First-principles data

At the r2SCAN level, the (110) facet of Sc-Zr-Co compound Sc₂ZrCo₃ in P4/mmm (8.8-Å-thick slab) shows a work function of 4.08 eV.
At the BEEF-vdW level, a thin (101)-oriented layer of Ta₄GeSi (around 8 angstroms thick, outermost germanium swapped out for lead) shows a work function of 4.27 eV.
According to r2SCAN, the (110) facet of titanium tantalum germanide (Ti₂TaGe) in P4/mmm (9.4-Å-thick slab) has a work function of 4.51 eV.
At the SOGGA level, the (110) facet of Ta-Rh-Al compound TaRhAl₂ in P4/mmm (4.1-Å-thick slab) shows a work function of 4.33 eV.
At the OFR2 level, the (101) facet of gallium-III in I4/mmm (9.5-Å-thick slab) shows a work function of 3.92 eV. When Ga (Cmce) is measured, the work function is 4.32 eV (polycrystal, photoelectric effect).
At the HSE06 level, the (110) facet of Ta-Co-Ni-Al compound TaCoNiAl in F4̄3m (6.3-Å-thick slab) shows a work function of 4.56 eV.
According to HISS, the (100) facet of Rh-Pt-In compound Rh₂PtIn in I4/mmm (6.0-Å-thick slab) has a work function of 4.95 eV.
According to PBEsol, the (010) facet of Nb-W-Mo compound Nb₃WMo₂ in Cm (6.4-Å-thick slab) has a work function of 4.19 eV.
At the PBEsol level, a thin (010)-oriented layer of Sc-Zn-Sn compound Sc₆Zn₅Sn (thickness ≈ 7 Å, indexed as {110} in the underlying cubic cell, Mg substituted for the outermost Sc) shows a work function of 4.01 eV.
According to PBEsol, the (100) facet of Fe-Co compound Fe₃Co in P4/nmm (5.6-Å-thick slab) has a work function of 4.13 eV.
According to r2SCAN, the (001) surface of Sr3AgIn in Cmcm (8.5 Å film) has a work function of 2.93 eV.
According to r²SCAN+SOC, the (100) facet of Ag-Zn-Al compound Ag₃Zn₄Al₄ in P1̄ (4.7-Å-thick slab) has a work function of 4.33 eV.
At the r²SCAN+SOC level, the (010) facet of calcium silver gallium nitride (Ca₂AgGaN) in P2₁/m (5.4-Å-thick slab) shows a work function of 2.88 eV.
At the WC level, the (100) facet of palladium silicide (Pd₁₃Si₂) in P1̄ (9.7-Å-thick slab) shows a work function of 4.65 eV.
At the r2SCAN level, the (100) facet of Au-Ag-In compound AuAg₂In in I4̄m2 (4.2-Å-thick slab) shows a work function of 4.28 eV.
According to optB88-vdW, a thin (112̄0)-oriented layer of PdSe (palladium(II) selenide) (around 11 angstroms thick, outermost selenium swapped out for sulfur) has a work function of 5.66 eV.